PtPdSi2 [Pmc21], -2% uniaxial strain along [001]; revTPSS; calculated band-gap energy: 0.00 eV
ScTe2Sb3Se [R3m]; PBE+D3(BJ); calculated band-gap energy: 0.00 eV